Computed values

| Formula | System | Functional | Remark | Energy change on adsorption of the intact molecule (negative if bound) [eV] |
|---|---|---|---|---|
| amorphous SiO2 with 4.1 OH per nm² | pivalic acid adsorbed, 1.45 nm² cell | HSE06-D3(BJ)//r2SCAN+rVV10 | not checked against measurements; one patch of a glass that a learned potential made; the slab has a lower form | -1.36 |
| clean W(110) | pentakis(dimethylamido)tantalum adsorbed on a full inhibitor layer of bis(dimethylamino)dimethylsilane (bound by SiMe2(NMe2)2 → SiC4H12N* + C2H6N*; 1.3 per nm²), A = 1.48 nm² per cell | rev-vdW-DF2//r2SCAN+rVV10 | not checked against measurements | -0.61 |
| clean Mo(110) | tricarbonyl(trimethylenemethane)ruthenium adsorbed on a full inhibitor layer of 3-hexyne (bound by hexyne → C6H9* + ½ H2; 3.3 per nm²), less one molecule per cell,, A = 1.54 nm² per cell | rev-vdW-DF2//r2SCAN+rVV10 | not checked against measurements | -1.26 |
| clean Ru(0001) | tetrakis(dimethylamido)hafnium adsorbed on a full inhibitor layer of 1-hexyne (bound by BuCCH → C6H9* + ½ H2; 6.3 per nm²), less one molecule per cell,, A = 1.57 nm² per cell | optB88-vdW//r2SCAN+rVV10 | not checked against measurements | -0.79 |